[PBE0-D3(BJ)//ωB97X-D3(BJ)] the gas-phase ligand exchange TaH3Cp2 + AlCl3 → TaH2Cp2Cl + AlHCl2 (remark: not checked against measurements; the saddle lies below the separated products): activation enthalpy at 298 K (from separated reactants, singlet path) = -4.0 kJ/mol
[PBE0-D3(BJ)//ωB97X-D3(BJ)] homogeneous gas reaction GeCl₂ + SiCl₃ → GeCl + SiCl₄ (abstraction route) (remark: the same calculation in ωB97M-V missed its lab check on activation energies): activation enthalpy at 298 K (from separated reactants, doublet path) = -39.4 kJ/mol
[r²SCAN-D4//ωB97X-D3(BJ)] the gas-phase protolysis MoCl4 + HBr → MoBrCl3 + HCl (remark: the same calculation in ωB97M-V missed its lab check on activation energies): activation enthalpy at 298 K (from separated reactants, triplet path) = 48.9 kJ/mol
[PW6B95-D3(BJ)//ωB97X-D3(BJ)] the gas-phase abstraction Nb(CH3)3Cl2 + OH → Nb(CH2)(CH3)2Cl2 + H2O (remark: the same calculation in ωB97M-V missed its lab check on activation energies): activation enthalpy at 298 K (from separated reactants, doublet path) = -15.1 kJ/mol